First-principles data

r²SCAN gives Li2Sc2NpS6 (space group C2/m) an electron density of states mass of 6.5 m_e, an effective density of conduction states at 300 K of 4.1e+20 per cm³, a distance to the next conduction band of its spin of 0.02 eV, a hole mass of 10 m_e, a hole density of states mass of 10 m_e and an effective density of valence states at 300 K of 8.3e+20 per cm³.

r²SCAN gives Cs2HfMo3O12 (space group C2/c) an electron density of states mass of 4.4 m_e, an effective density of conduction states at 300 K of 2.3e+20 per cm³, a distance to the next conduction band of 0.01 eV, a hole mass of 11 m_e, a hole density of states mass of 13 m_e and an effective density of valence states at 300 K of 1.2e+21 per cm³.

r²SCAN gives Li2NpMoO6 (space group R3) an electron density of states mass of 6.2 m_e, an effective density of conduction states at 300 K of 3.8e+20 per cm³, a distance to the next conduction band of its spin of 0.02 eV, a hole mass of 45 m_e, a hole density of states mass of 28 m_e and an effective density of valence states at 300 K of 3.8e+21 per cm³.

r2SCAN+U gives NiCo3O8 (space group Cmc21) an electron density of states mass of 6.7 m_e, an effective density of conduction states at 300 K of 4.3e+20 per cm³, a distance to the next conduction band of its spin of 0.00 eV, a hole mass of 8.1 m_e, a hole density of states mass of 10 m_e and an effective density of valence states at 300 K of 8.2e+20 per cm³.

r2SCAN+rVV10 predicts that Cs3SbTe4 (space group I-43m) has an electron density of states mass of 0.54 m_e, an effective density of conduction states at 300 K of 9.9e+18 per cm³, a distance to the next conduction band of 2.12 eV, a hole mass of 1.9 m_e, a hole density of states mass of 3.8 m_e and an effective density of valence states at 300 K of 1.9e+20 per cm³.

r2SCAN+rVV10 predicts that CuInNpSe3 (space group Cmcm) has an electron density of states mass of 4.8 m_e, an effective density of conduction states at 300 K of 2.6e+20 per cm³, a distance to the next conduction band of its spin of 0.00 eV, a hole mass of 0.76 m_e, a hole density of states mass of 0.79 m_e and an effective density of valence states at 300 K of 1.8e+19 per cm³.

r2SCAN+rVV10 predicts that H2S (dihydrogen sulfide) (space group Pbcm) has an electron density of states mass of 1.2 m_e, an effective density of conduction states at 300 K of 3.1e+19 per cm³, a distance to the next conduction band of 0.10 eV, a hole mass of 2.7 m_e, a hole density of states mass of 4.7 m_e and an effective density of valence states at 300 K of 2.6e+20 per cm³.

r2SCAN+rVV10 gives Ba4AsS2Br (space group P2/m) an electron density of states mass of 0.53 m_e, an effective density of conduction states at 300 K of 9.7e+18 per cm³, a distance to the next conduction band of 0.01 eV, a hole mass of 0.71 m_e, a hole density of states mass of 1.1 m_e and an effective density of valence states at 300 K of 2.9e+19 per cm³.

r2SCAN+U predicts that Mn5Ti(PO4)6 (space group P1) has an electron density of states mass of 1.4 m_e, an effective density of conduction states at 300 K of 4.3e+19 per cm³, a distance to the next conduction band of its spin of 0.20 eV, a distance to the conduction bottom of the other spin of 0.78 eV, a hole mass of 3.3 m_e and a hole density of states mass of 2.3 m_e.

r²SCAN gives LiZn2ReN4 (space group Pmn21) an electron density of states mass of 2.7 m_e, an effective density of conduction states at 300 K of 1.1e+20 per cm³, a distance to the next conduction band of 0.00 eV, a hole mass of 1.5 m_e, a hole density of states mass of 1.6 m_e and an effective density of valence states at 300 K of 4.9e+19 per cm³.

r2SCAN+rVV10 gives C9H22ClNO6 (space group P-1) an electron density of states mass of 2.5 m_e, an effective density of conduction states at 300 K of 9.6e+19 per cm³, a distance to the next conduction band of 0.20 eV, a hole mass of 28 m_e, a hole density of states mass of 16 m_e and an effective density of valence states at 300 K of 1.6e+21 per cm³.

r²SCAN gives Cu2ZnF8 (space group P21/c) an electron density of states mass of 2.6 m_e, an effective density of conduction states at 300 K of 1.1e+20 per cm³, a distance to the next conduction band of 0.00 eV, a hole mass of 4.6 m_e, a hole density of states mass of 15 m_e and an effective density of valence states at 300 K of 1.4e+21 per cm³.